DFT results

Sr2TiSnO6 (space group I4/m) by MACE-MPA-0 (machine-learned potential) => atomic volume 12.9 Å³/atom
ordered Mg0.5Hg0.5S (space group #160), under biaxial strain of -3.6% in the (0001) plane by GGA-PBEsol => energy relative to the unstrained structure 19.03 meV per atom, mean in-plane normal stress in the tension-positive convention -3.524 GPa
Li2TaNbO6 (space group R-3), +1.2% biaxial strain in the (0001) plane by MACE-MPA-0 (machine-learned potential) => atomic volume 11.2 Å³/atom
orthorhombic nickel monogermanide (space group #62), under biaxial strain of -0.8% in the (100) plane by GGA-PBEsol => longest Ge–X distance (X = first-shell neighbor) 2.476 angstrom, out-of-plane strain normal to (100) 0.836 %
ordered Ta0.5Nb0.5C (space group #174), -2.4% (0001) biaxial strain, out-of-plane dimension fixed by DFT-LDA => DOS within ~0.4 eV of E_F 0.510 states/eV per atom
ordered Ge0.75Si0.25 (space group #160), under biaxial strain of -0.75% in the (0001) plane by GFN1-xTB (tight binding) => minimum optical phonon frequency ω_min at the Γ point (imaginary modes negative) 56.68 cm-1
AgNi5Sn2 (space group #6) by MACE-MPA-0 (machine-learned potential) => K_0 143 GPa
HfZrTiN3 (space group #156), +2.25% (0001) biaxial strain, out-of-plane dimension fixed by GGA-PBE => calculated bandgap 0.00 eV